DFT results

At the r2SCAN meta-GGA level, a neutral vacancy on the Ru sublattice in IrO₄Ru (space group #65) (Ru-rich conditions) shows a defect formation energy of 4.56 eV.